Q: What does r²SCAN give for intermetallic NbRh in P4/mmm?
A: The density is 10.40 g/cm³, the energy above competing phases is -3 meV/atom, the cohesive energy is 6.39 eV/atom and the states at Fermi level is 0.79 per eV per atom.

Task: estimate the r²SCAN+rVV10 result for CsHgSb (cesium mercury antimonide) in P6$_{3}$/mmc.
Answer: density 6.40 g/cm³, energy above competing phases -56 meV/atom, cohesive energy 1.92 eV/atom and states at Fermi level 0.031 per eV per atom

Task: estimate the r²SCAN+rVV10 result for NaNbN$_{2}$ (sodium niobium nitride) in P6$_{3}$/mmc.
Answer: density 5.04 g/cm³ and cohesive energy 5.40 eV/atom

Task: estimate the r²SCAN+rVV10 result for BaAuH (barium gold hydride) in P4/nmm.
Answer: density 7.84 g/cm³, energy above competing phases 116 meV/atom and cohesive energy 3.39 eV/atom

Task: estimate the r²SCAN result for BaPdSb (barium palladium antimonide) in P6$_{3}$/mmc.
Answer: density 6.70 g/cm³, energy above competing phases -33 meV/atom, cohesive energy 3.93 eV/atom and states at Fermi level 0.69 per eV per atom

Task: estimate the r²SCAN result for intermetallic SrTl$_{5}$ in P$\bar{6}$2m.
Answer: density 9.96 g/cm³, energy above competing phases 46 meV/atom, cohesive energy 2.21 eV/atom and states at Fermi level 0.48 per eV per atom

Task: estimate the r²SCAN result for CsZnInTe3 in Pmn21.
Answer: density 5.03 g/cm³, energy above competing phases 101 meV/atom and cohesive energy 2.61 eV/atom

Q: What does r²SCAN give for intermetallic YAgAl$_{3}$ in I$\bar{4}$m2?
A: The density is 4.71 g/cm³, the energy above competing phases is 28 meV/atom, the cohesive energy is 3.93 eV/atom and the states at Fermi level is 0.22 per eV per atom.